Computed values

Formula, Case, Method, Remark, Shift in adsorption energy vs. the clean surface (positive if weaker) [eV]
H2 adsorbed on Mo(110) precovered with 1.7 PhMe per nm², 1.75 nm² cell, rev-vdW-DF2, this method missed its lab check on clean surfaces; it may split as it lands; the search may have missed a lower arrangement of the layer; the clean surface's cell may differ in width, 0.06
H2(ads) on Rh(111) at a preadsorbed hfac coverage of 1.9 nm⁻², "1.57 nm² cell, hfac: hexafluoroacetylacetonate", rev-vdW-DF2, this method missed its lab check on clean surfaces; it may split as it lands; the clean surface's cell may differ in width, 0.03
CH3CH2O/Ru(0001) precovered with cod at a density of 1.3 nm⁻², "1.59 nm² cell, cod: 1,5-cyclooctadiene", rev-vdW-DF2, this method missed its lab check on clean surfaces; the clean surface's cell may differ in width, 0.18